Simulation summary

MgZn5O6 (No. 146) was studied in r²SCAN, where its m_e* equals 0.23 m₀.

Within GGA-PBE, Mg2Zn2S3Se (Amm2) (-2% biaxial strain in the (100) plane) is found to have a m_e* of 0.20 m₀.

Within GGA-PBEsol, gamma-CuI (F-43m) (-2.25% biaxial strain in the (111) plane, other dimensions held) is found to have a m_e* of 0.15 m₀. In the lab, unstrained CuI (F-43m) shows an electron mass of 0.33 m_e (weighted average over directions).

Within vdW-DF-cx, MgZn5Se3Te3 (No. 156) (applied [11-20]–[0001] shear of +1.12%) (remark: doubtful: the differences between the cells may be largely numerical noise or rounding) is found to have a m_e* of 0.12 m₀.

W2TeO9 (No. 164) was studied in GGA-PBEsol, where its m_e* equals 0.61 m₀.

Al5PAs2Sb2 (No. 8) (uniaxial strain ∥ [001]: -2.4%) was studied in r²SCAN, where its m_e* equals 0.36 m₀.

Sn3N4 (tin nitride) (No. 220) was studied in GGA-PBE (remark: doubtful: the gap is so narrow that the bands may be inverted), where its m_e* equals 0.13 m₀.

In2AlGaMg2O8 (No. 6) (uniaxial strain ∥ [001]: +1%) was studied in LDA, where its m_e* equals 0.25 m₀.

Within MS2, MgCdZn2O4 (No. 38) (ε_biax = +2.4% in the (001) plane, all other strains zero) is found to have a m_e* of 0.17 m₀.

AlBN2 (No. 38) was studied in rVV10, where its m_e* equals 0.45 m₀.

Within BLYP, In2Ga3AlN6 (No. 8) (biaxially strained by +0.75% in the (100) plane) is found to have a m_e* of 0.13 m₀.

YAl2GaO6 (R3) was studied in r²SCAN, where its m_e* equals 0.40 m₀.